amorphous oxide of In and Zn in the atomic ratio 1:3, Zn atom (bonded to 4 O; 2.35 Å from the defect) at interstitial H (charge +1; as a hydroxyl; nearest metals Zn at 2.4 Å, Zn at 2.4 Å, Zn at 2.6 Å, Zn at 2.6 Å and In at 2.6 Å)
functional: r²SCAN
remark: not checked against measurements; a learned potential made the glass; without the cell's charged background, about 0.2 eV higher per unit of positive charge; with the core hole its sign may differ
Zn 1s binding energy shift in the initial-state approximation, relative to the Zn mean in the pristine film: 0.40 eV
initial-state zinc 1s core-electron binding energy minus that of the same atom without the defect: 0.14 eV

CoAl (Pm-3m), in tension along [221], other stresses relaxed
functional: r²SCAN
remark: run without spin, though a magnetic state lies lower at the highest stress
volume change at 1% tensile strain: 0.6 %
volume change at 2.5% tensile strain: 1.6 %
volume change at 5% tensile strain: 3.2 %
volume change at 7.5% tensile strain: 4.8 %
volume change at 10% tensile strain: 6.3 %
volume change at 12.5% tensile strain: 8.0 %

tetragonal BaTiO3 (P4mm), Au on Ba's site
functional: HSE
remark: the perfect host is probably unstable at 0 K; this charge state isn't settled
d_min(Au–O), q = +3: 1.98 Å
gold displacement from the lattice site in the +3 charge state: 1.45 Å

m-ZrO2, complex of carbon on the oxygen site and carbon on the oxygen site (C_O–C_O), charge +1, at a 3-fold site of O, C1 symmetry, local vibrational mode: the only one, mainly a stretch of C-C
functional: RPBE at r2SCAN's lattice
remark: its lab check passed, but had no case like this
vibrational frequency in the harmonic approximation: 1617 1/cm

freestanding (100)-oriented ZrO2 thin film 6 cation layers thick, cut from the ferroelectric orthorhombic Pca2_1 phase, spontaneous polarization along c, 1×2 cell, bare surfaces, co-doped with 1 La (on Zr) and 1 F (on O) per 51 Å², dopants in the subsurface (second) cation plane
functional: one-shot HSE06 on r2SCAN+rVV10 orbitals and geometries
remark: the same calculation in r2SCAN+rVV10 missed its lab check
ΔE_seg referenced to the film's central layers (negative if exothermic): -0.525 eV per La

bare GaN(10-10), N atom (bonded to 2 C and Si, and to Ga of the surface) of intact adsorbed SiH3(NiPr2), coverage 1.01 per nm²
functional: PBEsol ΔSCF on r2SCAN+rVV10 geometries
remark: not checked against measurements; at best metastable, as a reacted form is lower
N 1s core-level shift with respect to gaseous SiH3(NiPr2) (its N bound to 2 C and Si): 0.86 eV

reaction Ru(cymene)(tmm)* → Ru(tmm)* + cymene* on Ru(0001) precovered with 10.1 H per nm², 1.59 nm² cell, cymene: p-cymene, tmm: trimethylenemethane
functional: harmonic transition-state theory on optB88-vdW//rev-vdW-DF2
remark: the same calculation in rev-vdW-DF2 missed its lab check on clean surfaces' barriers; the search may have missed a lower arrangement of the layer; any barrier to entering the layer is left out; DFT didn't follow the whole path; may be too fast, as any rise to the separated fragments isn't counted
log₁₀ of the reaction probability per gas-surface collision at 300 °C, without blocking by the layer: -2.2

near-interfacial V_In defect containing 2 added H atoms, a-HfO2 on a-In2O3, a-In2O3 side of interface 1, d = 3.0 Å
functional: r²SCAN
remark: one site in one model; includes a wider rearrangement of the stack; not checked against measurements
total detachment energy of 2 H to free atoms at unchanged charge state +3: 9.28 eV
total detachment energy of 2 H to free atoms at unchanged charge state +1: 9.33 eV
total detachment energy of 2 H to free atoms at unchanged charge state 0: 8.42 eV
total detachment energy of 2 H to free atoms at unchanged charge state -1: 8.52 eV
total binding energy with respect to 2 isolated H atoms (positive = stable), Fermi level at the a-In2O3 valence band edge: 9.36 eV
energy required to remove 2 H as free atoms, with E_F at the mid-gap of amorphous In2O3: 9.33 eV

bixbyite In2O3 (Ia-3), complex of carbon on the oxygen site and tin on the indium site (C_O–Sn_In), charge 0, C1 symmetry, local vibrational mode: the only one
functional: r²SCAN
proportion of the vibrational mode's kinetic energy localised on the carbon of the defect: 0.90
angle between ⟨110⟩ and the displacement of the defect C atom: 17 °

the reaction Al(N(CH3)2)3* → Al(N(CH3)2)2* + N(CH3)2* on Al/Sc-terminated Al3Sc(111) precovered with 2.0 acac per nm², 2.03 nm² cell, acac: acetylacetonate
functional: optB88-vdW//rev-vdW-DF2
remark: the same calculation in rev-vdW-DF2 missed its lab check on clean surfaces' barriers
apparent activation energy relative to the gas-phase reactant: -1.17 eV
ΔE_TS relative to the clean surface (gas-phase reference for both): 0.42 eV

8-formula-unit perovskite BaZrO3 cell containing 2 Al in place of Zr and 1 vacant O site, energetically lowest arrangement found, zero-stress geometry, Amm2, pseudocubic a ≤ b ≤ c (a shortest, c longest)
functional: PBEsol on r2SCAN+rVV10 geometries
remark: not checked against measurements; its symmetry isn't settled
mean Born effective charge Z*_aa of Al: 3.75 e
mean Born charge of aluminum in the b direction: 3.75 e
average Born effective charge of Al along the c axis: 2.11 e
mean Born effective charge Z*_aa of O: -2.79 e
mean Born charge of oxygen in the b direction: -2.79 e
average Born effective charge of O along the c axis: -2.76 e

monoclinic HfO2, complex of sulfur on the oxygen site and titanium on the hafnium site (S_O–Ti_Hf), charge 0, on the O site with 4 Hf at 2.14 to 2.25 Å, atom: Hf with 6 O at 2.02 to 2.26 Å and 1 S at 2.48 Å, 2.5 Å from the defect
functional: r²SCAN
Hf Bader charge q (ground state): 2.58 e
change in Hf Bader charge relative to the perfect crystal: -0.07 e

Cu (Fm-3m), free-standing (110) nanofilm (thickness 1.14 nm), slab of 9 atomic layers, ordered O adlayer (5.5 atoms/nm²) on the top surface, 300 K, transport along [001]
functional: RPBE on rescaled r2SCAN geometries
remark: not checked against measurements
Sharvin conductance per unit width: 9.17 G₀/nm
area-normalized ballistic conductance: 0.608 ×10¹⁵ S/m²
ballistic G/A as a fraction of the bulk value: 0.578
conductivity ratio σ/σ_bulk assuming equal, constant relaxation times: 0.325
ballistic conductance ratio G/G_clean (same crystallographic direction): 0.680

amorphous In-Ga-Zn oxide (In:Ga:Zn = 2:3:1), O atom (neighbours Ga at 1.83 Å (which has 4 O), In at 2.11 Å (6 O), In at 2.19 Å (6 O)), defect-free, quenched sample 3
functional: LAK ΔSCF on r2SCAN geometries
remark: not checked against measurements; a learned potential made the glass
XPS chemical shift ΔE_b of the O 1s level relative to its mean in the defect-free film: -0.60 eV

O vacancy with added Cl near the interface of SiO2 on the (001) surface of Si (model 2), distance from interface 1 into the Si: 0.8 Å
functional: TASK
remark: one site in one model; shallow levels aren't counted; the passivant doesn't stay bonded at the defect
stable charge state at the Si VBM: 1 e
stable defect charge at the n-type limit of the Si gap (E_F = E_CBM): -1 e

diffusion of the interstitial C along the coincidence interface of Si-terminated CoSi2(111) with β-Si3N4(0001), 4:1 lattice match, 0° rotation, strains of -1.2% and -1.2% in Si3N4
functional: GGA-PBEsol
remark: the same calculation in r2SCAN missed its lab check; an idealized interface; the defect's lowest form includes an antisite, and might come apart; some host atoms leave their sites in the lowest form; depends on the coverage, as the cell is narrow
point-defect segregation energy from bulk CoSi2 (negative if exothermic): -0.64 eV

protolysis transition state (ReCl5 + HN(CH3)2 → Re(N(CH3)2)Cl4 + HCl, gas phase), S = 1 pathway
functional: ωB97X-D3(BJ)
breaking Re–Cl bond length: 2.64 Å
Mayer bond order of the breaking Re–Cl bond: 0.46
breaking H–N bond length: 1.51 Å
Mayer bond order of the breaking H–N bond: 0.21
r(Re–N) for the bond being formed: 1.99 Å
Mayer bond order of the forming Re-N bond: 0.94

elementary step IrCl3* → IrCl2* + Cl* on the H-precovered (12.7 per nm²) Si-terminated IrSi(011) surface, axes b < a < c, slab area 1.57 × 10⁻¹⁴ cm² per cell
functional: harmonic transition-state theory on optB88-vdW//rev-vdW-DF2
remark: the same calculation in rev-vdW-DF2 missed its lab check on clean surfaces' barriers; the barrier may be too high, as the path starts above the reactants' lowest state; no saddle, and the path may rise further; may be too fast, as any rise to the separated fragments isn't counted
log₁₀ of the reaction probability per gas-surface collision at 300 °C, without blocking by the layer: 0.0

Pd2Si(10-10) surface (P-62m), Fe2P-type structure, 16.8 Å slab, relaxed in the 1×1 cell, cut between atomic planes 1.49 Å apart, with Pd and Si outermost on one side and Pd on the other, on the side cut with Pd outermost, for the outermost Pd atom
functional: r²SCAN
remark: may depend on the slab's thickness; the slab may have begun to change phase, so it may depend on the thickness
outward displacement from the ideal bulk position: 0.40 Å
displacement parallel to the surface from the ideal bulk site: 0.52 Å
Bader charge: -0.47 e
d_min(Pd-Si): 2.398 Å

the reaction Rh(MeCp)(chd)* → Rh(cyclo[C(CH2)CHCHCHCH])(chd)* + H* on Rh(111) precovered with 1.3 (MeCp) per nm², 1.57 nm² cell, chd: 1,3-cyclohexadiene
functional: RPBE//rev-vdW-DF2
remark: the reactant is unbound in this method, so this means little
activation energy from the adsorbed reactant: 0.65 eV

clean gold (111) surface, ordered monolayer of C6H6O (R-OH → RO* + ½ H2, R = phenyl), 3.43 × 10¹⁴ molecules/cm², 1 per cell
functional: rev-vdW-DF2
remark: without the herringbone reconstruction
mean molecule–substrate bond count: 1 per molecule
distance from the adsorbed molecule's O to the surface Au it is bonded to: 2.32 Å

outward hopping of N atoms at the NiSi(010) surface with Ni/Si termination, cell convention b < a < c, the least tightly bound atom in a 10.4 N/nm² overlayer (6 per cell), the others kept adsorbed, most stable site with 2.15 Å ≤ d ≤ 4.3 Å → most stable site with d ≤ 2.15 Å, d the depth
functional: r2SCAN+rVV10 on rescaled rev-vdW-DF2 geometries
remark: not checked against measurements; a whole plane shifted sideways, so it may depend on the slab's size; not the effective barrier, as the route passes a lower minimum that would trap the atom
energy of the saddle point relative to the starting site, without zero-point energy: 1.01 eV

bare wurtzite ZnO(10-10), ordered monolayer of the carboxylic acid C12H25NO2 (R-COOH → RCOO* + H*, R = 11-aminoundecyl, H* on a surface anion), 3.98 molecules per nm², 2 per cell
functional: optB88-vdW on rev-vdW-DF2 geometries
remark: not checked against measurements
energy change per molecule on reaction of the gas with the uncoated surface (negative if energy is released): -3.48 eV

ordered AlSb0.5As0.5 (P-4m2), strontium on the aluminum site (Sr_Al), alloy with ordered site occupancies
functional: HSE
remark: spin-orbit coupling matters here, and is left out; a charge may not be stable; not checked against measurements
(+/0) CTL above the VBM: 0.19 eV
(+/0) CTL below the CBM: 1.15 eV
(0/−) CTL above the VBM: 0.40 eV
(0/−) CTL below the CBM: 0.94 eV

Ir_2/m-WO3(001) (clean surface), putative global minimum, unreacted with the surface
functional: r2SCAN+rVV10
remark: this method missed its lab check; an atom lies within the surface
energy gain per atom on clustering of isolated adatoms (positive if clustering is favorable): 0.34 eV
detachment energy of one atom to an isolated adatom: 0.68 eV
formation energy per atom relative to the bulk metal: 3.42 eV
E_b = (E_slab + n E_atom − E_cluster/slab)/n: 4.16 eV

zinc-blende AlAs (F-43m), complex of beryllium on the aluminum site and an arsenic-site vacancy (Be_Al–V_As), ground-state structure at each charge state q
functional: HSE
remark: it may have changed its form; not checked against measurements
(0/-1) transition level above the valence band maximum under -2% biaxial (001) in-plane strain, for the lowest-energy orientation: 1.561 eV
ε(0/-1) − E_VBM for the lowest-energy orientation under [110] uniaxial stress at -1% strain: 1.618 eV

bare NiAl(110), ordered monolayer of the phosphonic acid C6H7O3P (R-PO(OH)2 → RPO3* + H2, R = phenyl), 4.33 molecules per nm², 2 per cell
functional: rev-vdW-DF2
remark: this kind of calculation missed its lab check; such changes were mostly too negative
work function shift ΔΦ on coating: -2.15 eV

W_6 cluster on α-cristobalite SiO2(101) (2.4 OSiMe3/nm², 2.4 OH/nm²), putative global minimum, unreacted with the surface
functional: HSE06+D3(BJ)//r2SCAN+rVV10
remark: the same calculation in r2SCAN+rVV10 missed its lab check; may include a change of the surface itself; an atom lies within the surface; rests on an intact structure that is metastable against reacting with the surface
E_b = (E_slab + n E_atom − E_cluster/slab)/n: 4.47 eV
energy to split into supported clusters of 4 and 2 atoms: 6.98 eV

wurtzite AlN (P63mc), complex of calcium on the aluminum site and lithium on the aluminum site (Ca_Al–Li_Al), charge 0, spin 1/2, about C1 symmetry, nucleus: Al with 4 N at 1.84 to 1.96 Å, 2.79 Å from the atom with the most spin
functional: PBEsol on HSE06 geometries
remark: the isotropic part lacks core polarization
²⁷Al isotropic hyperfine coupling constant: -4.60 MHz
b(²⁷Al) = (A_∥ − A_iso)/2: 1.83 MHz

formation of CH* and C* from CHC* on the Si/Ti termination of C54-TiSi2(131) (cell axes ordered a < b < c)
functional: harmonic transition-state theory on optB88-vdW//rev-vdW-DF2
remark: the same calculation in rev-vdW-DF2 missed its lab check on barriers
log10 of the rate constant of the forward reaction in s⁻¹ at 200 °C: -0.9
log10 of the rate constant of the forward reaction in s⁻¹ at 300 °C: 1.5
log10 of the rate constant of the forward reaction in s⁻¹ at 400 °C: 3.2

CuYP2S6 monolayer with the CuInP2S6 prototype structure, nonpolar reference, at the polar phase's lattice
functional: GGA-PBEsol
remark: not checked against measurements
total-energy difference E_tot − E_tot(polar): 144.36 meV per 10-atom cell

amorphous oxide of In and Zn in the atomic ratio 2:1, O atom (bonded to 4 In at 2.19 to 2.27 Å), pristine, quenched model 8
functional: LAK on r2SCAN geometries
remark: such values missed their lab check; a learned potential made the glass
C_Q(¹⁷O): 2.53 MHz